DFT results

When the (001) face of strontium titanium oxide SrTi₂O₅ (Cmcm) is calculated with DFT (r2SCAN), the surface energy is 0.73 J/m2.